WC predicts that AgLaMgCa (F-43m, No. 216) (remark: doubtful: it includes the strain energy of another functional's geometry) has a heat of formation of -0.15 eV atom⁻¹.

DFT-PBEsol gives Mg6Ir2Cu (P-3m1) a C33 of 166.8 GPa, a C44 of 21.22 GPa, a Hill-averaged Poisson ratio of 0.348, a polycrystalline longitudinal elastic wave velocity v_l of 4.343 km/s, a transverse sound velocity v_t of the polycrystalline aggregate of 2.096 km/s and a Debye temperature derived from elastic moduli of 276.3 K.

PET-OMat-S (machine-learned potential) gives CuCaSb (P6_3/mmc, No. 194) a heat of formation of -0.66 eV atom⁻¹.

DFT-r2SCAN predicts that NiPtRu2 (Cmmm, No. 65) has an a of 5.253 angstrom, a cell length b of 7.652 angstrom, a c-axis length of 2.655 angstrom, a density ρ of 14.19 g/cm³, an average distance from each atom to its closest neighbor of 2.627 angstrom and a shortest bond length from Pt to its first coordination sphere of 2.627 angstrom.